DFT results

InGaAl₂Se₆ (Cm), +1.2% isotropic strain within the (001) plane by DFT (r2SCAN) → atomic volume 28.9 Å³/atom
ordered NiSe₀.₂₅Te₀.₇₅ (P3̄m1), P3̄m1 ordering, 50% unlike pairs by DFT-PBE → atomic volume 17.7 Å³/atom